[r²SCAN] polar orthorhombic (Pca21) ZrO2 with La on 6.25% of the cation sites and Cl on 3.12% of the anion sites, stress-free, one quasi-random Zr30La2O62Cl2 cell, single domain, axis 1 the long one and 3 along the polarization as counted from fluorite (remark: not checked against measurements): d33 = -3.2 pm/V, d31 = -4.8 pm/V, d32 = -2.9 pm/V, d15 = -4.2 pm/V, d24 = 8.4 pm/V, effective piezoelectric coefficient d33,f of a clamped film along c = -5.37 pm/V
[r²SCAN] polar orthorhombic (Pca21) ZrO2 with Ho on 12.5% of the cation sites and compensating vacancies on 3.12% of the O sites, stress-free, one quasi-random Zr28Ho4O62 cell, single domain, axis 1 the long one and 3 along the polarization as counted from fluorite (remark: not checked against measurements; a more distorted form of the stress-free polar phase is lower): d33 = -1.3 pm/V, d31 = -0.4 pm/V, d32 = -2.8 pm/V, d15 = -0.4 pm/V, d24 = 11.0 pm/V, effective piezoelectric coefficient d33,f of a clamped film along c = -2.35 pm/V
[r2SCAN+rVV10] polar Pca2₁ phase of Hf0.5Zr0.5O2 with 6.25 cat.% Al and F on 3.12% of anion sites, cell and ions relaxed to zero stress, single Hf15Zr15Al2O62F2 SQS cell, single-domain state, 1 along the long axis, 3 along P measured from the fluorite phase (remark: not checked against measurements): d33 = -1.9 pm/V, d31 = -4.8 pm/V, d32 = -2.2 pm/V, d15 = -4.9 pm/V, d24 = 6.9 pm/V, effective piezoelectric coefficient d33,f of a clamped film along c = -3.90 pm/V
[r²SCAN] polar Pca2₁ phase of Hf0.5Zr0.5O2 with 6.25 cat.% Sc and H on 3.12% of anion sites, cell and ions relaxed to zero stress, single Hf15Zr15Sc2O62H2 SQS cell, single-domain state, 1 along the long axis, 3 along P measured from the fluorite phase (remark: not checked against measurements): d33 = -1.4 pm/V, d31 = -3.4 pm/V, d32 = -2.4 pm/V, d15 = -3.3 pm/V, d24 = 6.8 pm/V, effective piezoelectric coefficient d33,f of a clamped film along c = -3.07 pm/V